Ar diffusion in fcc Rh (bulk) by RPBE (remark: the same calculation in r2SCAN missed its lab check) => diffusion barrier of the Ar_RhV_Rh pair 2.16 eV